Formula, Symmetry, Theory, Remark, Enthalpy of mixing ΔH_mix from the Pm-3m end members SrFeO3 and LaFeO3 [meV atom⁻¹]
SrLaFe2O6, Fm-3m, r2SCAN+SOC, doubtful: the cell and its end members may not have kept one structure, -45.36